Calculated properties

HSE06 on r²SCAN geometries gives a Zn atom (neighbours O at 1.86, 1.87, 2.13 and 2.16 Å; nearest metal In at 2.87 Å; 2.88 Å from the defect) at an O vacancy holding two H (charge +1; as two H on metals; the missing O was bonded to 1 Ga and 2 Zn; nearest metals Zn at 1.7 Å, Zn at 2.6 Å, Ga at 3.5 Å, Zn at 3.5 Å and Zn at 3.5 Å) in amorphous InGaZnO4 (remark: a learned potential made the glass; this form is never the stable one in HSE06) a s-like net spin within the atom's PAW radius of -0.001 electrons, a p component of the local spin magnetization in the PAW sphere of 0.000 electrons and a d-orbital spin population in the atom's PAW sphere of 0.003 electrons.